Computed values

## TcVSi4 [P21/m, monoclinic], (102) surface plane
r²SCAN results
vacuum work function: 4.60 eV

## Zr8O2N7 [R-3m], (0001) surface
r²SCAN results
vacuum work function: 3.84 eV

## GaIr [P213, cubic], (201) surface plane
r²SCAN results
vacuum work function: 4.90 eV

## epsilon-dititanium nitride [P42/mnm, tetragonal], (310) surface plane
r²SCAN results
vacuum work function: 4.07 eV